DFT results

Task: estimate the LDA result for monoclinic Ag2AlBTe2Se2 (C2) (remark: doubtful).
Answer: directionally averaged hole effective mass (harmonic mean) 0.646 mₑ

Q: What does LDA give for M'-type LuTaO4?
A: The ΔEf is -3.60 eV/atom.